DFT results

rhombohedral Sc2Mo3O12 (scandium molybdate) (R-3c)
functional: PBE0
PBE0 band gap: 5.88 eV

cubic rubidium cadmium trifluoride
functional: PBE0
PBE0 band gap: 5.99 eV